First-principles data

1. ordered Hf₀.₅Zr₀.₅O₂ (No. 7), substitutional tantalum on the hafnium site, polar orthorhombic phase, Hf and Zr in alternate (001) planes, charge -2, spin 1/2, about C1 symmetry, nucleus: Hf with 7 O at 2.06 to 2.44 Å, 3.13 Å from the atom with the most spin: hybrid DFT (HSE06) (remark: hardly checked against measurements for such a metal; this charge is never the stable one; the isotropic part lacks core polarization) isotropic hyperfine coupling constant of ¹⁷⁷Hf 22.3 MHz, axial part (A∥ − A_iso)/2 of the ¹⁷⁷Hf hyperfine tensor 3.78 MHz
2. ferroelectric orthorhombic HfO₂, substitutional tungsten on the hafnium site, charge -3, spin 1/2, about C1 symmetry, nucleus: Hf with 7 O at 2.05 to 2.25 Å, 3.62 Å from the atom with the most spin: r²SCAN on HSE06 geometries (remark: hardly checked against measurements for such a metal; the electron may be partly the host's own; the isotropic part lacks core polarization) isotropic hyperfine coupling constant of ¹⁷⁷Hf 10.3 MHz, axial part (A∥ − A_iso)/2 of the ¹⁷⁷Hf hyperfine tensor 0.31 MHz
3. zircon-type HfSiO₄, complex of hydrogen in an interstitial position and substitutional boron on the silicon site, charge +1, spin 1/2, about C1 symmetry, nucleus: Hf with 8 O at 2.05 to 2.33 Å, 2.33 Å from the atom with the most spin: r²SCAN on HSE06 geometries (remark: the isotropic part lacks core polarization) isotropic hyperfine coupling constant of ¹⁷⁷Hf -9.80 MHz, axial part (A∥ − A_iso)/2 of the ¹⁷⁷Hf hyperfine tensor -0.65 MHz